When C12H12CoN10O2 (space group Aea2) is calculated with r²SCAN+rVV10, the stiffness coefficient c44 is -0.1 GPa, the stiffness coefficient c55 is 7.5 GPa and the stiffness coefficient c66 is 28.4 GPa.
When La5Se5S (space group C2/m) is calculated with r²SCAN+rVV10, the stiffness coefficient c11 is 112 GPa, the stiffness coefficient c12 is 22.7 GPa, the stiffness coefficient c13 is 42.9 GPa, the stiffness coefficient c22 is 165 GPa, the stiffness coefficient c23 is 21.8 GPa and the stiffness coefficient c33 is 112 GPa.
When Cu3Mn2F12·12H2O (space group P-1) is calculated with r²SCAN+U, the stiffness coefficient c11 is 79.7 GPa, the stiffness coefficient c12 is 31.5 GPa, the stiffness coefficient c13 is 23.7 GPa, the stiffness coefficient c22 is 54.3 GPa, the stiffness coefficient c23 is 22.3 GPa and the stiffness coefficient c33 is 53.7 GPa.
We ran r²SCAN+rVV10 on antifluorite Rb2Se (space group Fm-3m) and found that its stiffness coefficient c11 is 26.4 GPa, its stiffness coefficient c12 is 11.4 GPa and its stiffness coefficient c44 is 6.0 GPa.
We ran r²SCAN on SrGa2Al4 (space group Cmmm) and found that its stiffness coefficient c11 is 88.8 GPa, its stiffness coefficient c12 is 54.3 GPa, its stiffness coefficient c13 is 28.8 GPa, its stiffness coefficient c22 is 98.5 GPa, its stiffness coefficient c23 is 61.3 GPa and its stiffness coefficient c33 is 90.0 GPa.
We ran r²SCAN on Zr3RhO (space group Cmcm) and found that its stiffness coefficient c44 is 58.7 GPa, its stiffness coefficient c55 is 91.7 GPa and its stiffness coefficient c66 is 91.5 GPa.
When InGaIrO6 (space group P-31c) is calculated with r²SCAN, the stiffness coefficient c11 is 321 GPa, the stiffness coefficient c12 is 152 GPa, the stiffness coefficient c13 is 124 GPa, the stiffness coefficient c33 is 202 GPa, the stiffness coefficient c44 is 77.0 GPa and the stiffness coefficient c15 is 1.7 GPa.
When ordered ZnIn0.5Ga0.5 (space group Cmcm) is calculated with r²SCAN (remark: elastically unstable), the stiffness coefficient c44 is 14.2 GPa, the stiffness coefficient c55 is 15.8 GPa and the stiffness coefficient c66 is -3.0 GPa.
We ran r²SCAN on Ni2PtS4 (space group Imma) and found that its stiffness coefficient c11 is 159 GPa, its stiffness coefficient c12 is 67.6 GPa, its stiffness coefficient c13 is 76.4 GPa, its stiffness coefficient c22 is 176 GPa, its stiffness coefficient c23 is 68.9 GPa and its stiffness coefficient c33 is 160 GPa.
When Li2CdSiS4 (space group Pmn21) is calculated with r²SCAN, the stiffness coefficient c44 is 16.1 GPa, the stiffness coefficient c55 is 17.6 GPa and the stiffness coefficient c66 is 16.1 GPa.
When IrS2 (space group Pnma) is calculated with r²SCAN, the stiffness coefficient c44 is 62.6 GPa, the stiffness coefficient c55 is 92.4 GPa and the stiffness coefficient c66 is 84.2 GPa.
We ran r²SCAN on Pd3Zn3Al (space group R-3m) and found that its stiffness coefficient c11 is 223 GPa, its stiffness coefficient c12 is 107 GPa, its stiffness coefficient c13 is 83.9 GPa, its stiffness coefficient c33 is 231 GPa, its stiffness coefficient c44 is 33.5 GPa and its stiffness coefficient c14 is 29.6 GPa.
We ran r²SCAN on Cr3RhIr4 (space group I4/mmm) and found that its stiffness coefficient c11 is 425 GPa, its stiffness coefficient c12 is 177 GPa, its stiffness coefficient c13 is 179 GPa, its stiffness coefficient c33 is 393 GPa, its stiffness coefficient c44 is 217 GPa and its stiffness coefficient c66 is 219 GPa.
We ran r²SCAN on La2Cu2Ge (space group C2/m) and found that its stiffness coefficient c11 is 87.9 GPa, its stiffness coefficient c12 is 55.0 GPa, its stiffness coefficient c13 is 35.5 GPa, its stiffness coefficient c22 is 111 GPa, its stiffness coefficient c23 is 38.2 GPa and its stiffness coefficient c33 is 81.4 GPa.
When BaPtAs (space group P213) is calculated with r²SCAN+rVV10, the stiffness coefficient c11 is 103 GPa, the stiffness coefficient c12 is 69.7 GPa and the stiffness coefficient c44 is 32.9 GPa.
When Pt2NiGe (space group Fmmm) is calculated with r²SCAN, the stiffness coefficient c11 is 263 GPa, the stiffness coefficient c12 is 186 GPa, the stiffness coefficient c13 is 141 GPa, the stiffness coefficient c22 is 290 GPa, the stiffness coefficient c23 is 212 GPa and the stiffness coefficient c33 is 318 GPa.